Mg4TiSi3O12 in P1
functional: HSE06
net moment: 0.00 μB/atom